DFT results

compound; space group; system; functional; remark; result
initially bare MgO(100), after adsorbing 8.5 HBr per nm²; -; reaction HBr(g) → HBr(surface, split or whole), 1.41 nm² cell; rev-vdW-DF2//r2SCAN+rVV10; "not checked against measurements; a rebuilt layer, which a real surface needn't reach"; "mean reaction energy between zero coverage and this coverage -1.14 eV; coverage-averaged reaction energy, 5.7 nm⁻² → this coverage -1.08 eV"
4H-silicon carbide; P63mc, No. 186; titanium substitutional on silicon, at the k site of Si, total magnetic moment 0 μ_B for q = 0 and 1 μ_B for q = -1; r2SCAN; "one charge would lose its carrier to a band; such barriers missed their lab check, and real ones can be far lower"; classical electron capture barrier at charge 0 from the configuration coordinate diagram 0.16 eV
hydroxylated monoclinic ZrO2 (-111) surface with a bridging OH density of 4.5 nm⁻²; -; "reaction MoCl5 → MoCl4* + Cl* at a full inhibitor layer of acetylacetone (enol) (bound by Hacac + OH* → C5H7O2* + H2O; 3.0 per nm²), less one molecule per cell,, in-plane cell area 1.33 nm²"; optB88-vdW//r2SCAN+rVV10; "not checked against measurements; the reference layer relaxed to a lower form"; energy of the adsorbed products relative to the separated reactants -1.85 eV
solid Ta(tBu-amd)2(NtBu)F; -; molecular solid with P21/c symmetry, 4-formula-unit primitive cell, idealized ordered version of a disordered crystal; r2SCAN+rVV10//rev-vdW-DF2; the same calculation in rev-vdW-DF2 missed its lab check on differences between like compounds; "static sublimation energy without vibrational contributions 147.7 kJ/mol; ΔH_sub(298 K) estimated as ΔE_static − 2RT 142.7 kJ/mol"